Simulation summary

Formula	System	Theory	Remark	Result
(101)-oriented α-cristobalite SiO₂ with a single-silanol surface concentration of 4.9 × 10¹⁴ cm⁻²	surface O atom (bonded to H and Si, and to Hf of the adsorbate; donating an H bond to O; level with the adsorbate-free surface's top heavy atom) beside the adsorbed product of the step O-HfCl3* + H2S → O-HfCl2(SH)* + HCl (earlier: HfCl4 binds at O-H and loses Cl as HCl), areal coverage of 0.61 per square nanometer	PBEsol ΔSCF on r²SCAN+rVV10 geometries	its lab check passed, but had no case like this; the product may have lower forms	O 1s binding energy (referenced to the vacuum level of the adsorbate-free surface, calibrated to one measured line) 539.34 eV; O 1s core-level shift with respect to the substrate line 1.39 eV
clean m-HfO₂(1̄11)	surface O atom (bonded to 2 Hf, and to Hf of the adsorbate; level with the adsorbate-free surface's top heavy atom) beside the adsorbed product of the step Hf(NMe2)4 → Hf(NMe2)3* + NMe2*, areal coverage of 0.76 per square nanometer	r²SCAN ΔSCF on r²SCAN+rVV10 geometries	its lab check passed, but had no case like this; the product may have lower forms	O 1s binding energy (referenced to the vacuum level of the adsorbate-free surface, calibrated to one measured line) 535.32 eV; O 1s core-level shift with respect to the substrate line -0.17 eV; O 1s initial-state shift vs. the substrate line -0.29 eV; O 1s final-state shift vs. the substrate line 0.12 eV
amorphous Al₂O₃ with 7.2 OH groups/nm²	O atom (in CO2; bonded to C; accepting 2 H bonds from O) of reacted CO2 (turned into CHO3 (with OH from the slab, on Al)), areal coverage of 0.90 per square nanometer	PBEsol ΔSCF on r²SCAN+rVV10 geometries	one small patch, and a learned potential made the glass; the surface is metastable, as it has a lower form; other products may be lower	O 1s binding energy (referenced to the vacuum level of the adsorbate-free surface, calibrated to one measured line) 537.34 eV; O 1s core-level shift with respect to the substrate line 1.30 eV